DFT results

ordered BaTe0.5S0.5 (Pmmn) / r2SCAN+rVV10 shifted to the HSE06 gap / refractive index na at 589 nm: 2.42 / nb(589 nm): 2.41 / RI at 589 nm (along c): 2.41
HgBeTe2 (Pna21) / r2SCAN+rVV10 / bulk modulus: 51 GPa